* fluorite ceria, gold replacing cerium: r2SCAN meta-GGA closest gold–oxygen distance, charge state -1 1.97 Å, displacement of Au from the lattice site in charge state -1 1.13 Å, closest gold–oxygen distance, charge state -2 2.01 Å, displacement of Au from the lattice site in charge state -2 1.11 Å
* quartz-type germanium dioxide, gold interstitial defect: HSE06 hybrid DFT closest gold–oxygen distance, charge state +3 1.93 Å, closest gold–oxygen distance, charge state +2 2.02 Å, closest gold–oxygen distance, charge state +1 2.04 Å, closest gold–germanium distance, charge state -1 2.29 Å
* bixbyite scandium oxide, gold replacing scandium, substitutional on Wyckoff letter d (multiplicity 24), surrounded by 6 oxygen atoms averaging 2.12 Å away: HSE06 hybrid DFT closest gold–oxygen distance, charge state +2 1.99 Å, displacement of Au from the lattice site in charge state +2 0.05 Å, closest gold–oxygen distance, charge state +1 1.98 Å, displacement of Au from the lattice site in charge state +1 0.08 Å, closest gold–oxygen distance, charge state 0 1.96 Å, displacement of Au from the lattice site in charge state 0 0.21 Å